Computed values

compound  system  theory  remark  result
bare θ-TaN(0001), ending in Ta  ordered monolayer of the phosphonic acid C12H27O3P (R-PO(OH)2 → RPO3H* + ½ H2, R = dodecyl)  optB88-vdW on rev-vdW-DF2 geometries  not checked against measurements; the uncoated surface has a lower, rebuilt form; a small difference, which magnifies errors; at one density or more, a head's P has sunk onto the metal, so it's no plain phosphonate; at one density or more, a packing with broken molecules is lower, so the layer may not last; at one density or more, a proton has passed between the heads, so the equation gives their average form; at one density or more, a packing that reacted further is lower, so the layer may not last  energy change per molecule added on taking the packing density from 3.36 to 3.84 per nm² (negative if energy is released) -7.6 eV
bare anatase TiO2(101) slab  ordered monolayer of the phosphonic acid C11H26NO3P (R-PO(OH)2 → RPO3H* + H*, R = 11-aminoundecyl, H* on a surface anion)  rev-vdW-DF2  not checked against measurements; a small difference, which magnifies errors; at one density or more, protons moved, so the layer isn't quite the equation's product  energy change per molecule added on taking the packing density from 3.45 to 5.17 per nm² (negative if energy is released) -2.4 eV
bare CoSi2(111), ending in a Si-Co-Si trilayer  ordered monolayer of the carboxylic acid C13H26O2 (R-COOH → RCOO* + ½ H2, R = dodecyl)  BEEF-vdW on rev-vdW-DF2 geometries  not checked against measurements; a small difference, which magnifies errors  energy change per molecule added on taking the packing density from 3.28 to 4.10 per nm² (negative if energy is released) -3.2 eV
bare AlN(10-10) surface  ordered monolayer of the phosphonic acid C18H39O3P (R-PO(OH)2 → RPO3H* + H*, R = octadecyl, H* on a surface anion)  rev-vdW-DF2  not checked against measurements; a small difference, which magnifies errors; at one density or more, protons moved, so the layer isn't quite the equation's product  energy change per molecule added on taking the packing density from 2.59 to 3.24 per nm² (negative if energy is released) -8.2 eV
clean rutile SnO2 (110) surface  ordered monolayer of the thiol C11H22S (R-SH → RS* + H*, R = undec-10-enyl, H* on a surface anion)  BEEF-vdW on rev-vdW-DF2 geometries  not checked against measurements; sensitive to the slab's thickness; a small difference, which magnifies errors  energy change per molecule added on taking the packing density from 2.33 to 3.11 per nm² (negative if energy is released) -1.9 eV; energy change per molecule added on taking the packing density from 3.11 to 4.66 per nm² (negative if energy is released) -0.3 eV
bare Rh(111) substrate  ordered monolayer of the thiol C10H5F17S (R-SH → RS* + ½ H2, R = 1H,1H,2H,2H-perfluorodecyl)  BEEF-vdW on rev-vdW-DF2 geometries  not checked against measurements; a small difference, which magnifies errors  energy change per molecule added on taking the packing density from 2.30 to 2.68 per nm² (negative if energy is released) -3.6 eV; energy change per molecule added on taking the packing density from 2.68 to 3.22 per nm² (negative if energy is released) -2.4 eV
bare NiAl(110)  ordered monolayer of the phosphonic acid C10H6F17O3P (R-PO(OH)2 → RPO3* + H2, R = 1H,1H,2H,2H-perfluorodecyl)  rev-vdW-DF2  not checked against measurements; a small difference, which magnifies errors  energy change per molecule added on taking the packing density from 2.47 to 2.89 per nm² (negative if energy is released) -3.1 eV; energy change per molecule added on taking the packing density from 2.89 to 3.46 per nm² (negative if energy is released) -2.8 eV
clean wurtzite ZnO(10-10) slab  ordered monolayer of the amine C6H7N (R-NH2 → RNH2*, R = phenyl)  optB88-vdW on rev-vdW-DF2 geometries  not checked against measurements; a small difference, which magnifies errors  energy change per molecule added on taking the packing density from 2.39 to 2.98 per nm² (negative if energy is released) -1.7 eV; energy change per molecule added on taking the packing density from 2.98 to 3.98 per nm² (negative if energy is released) -1.5 eV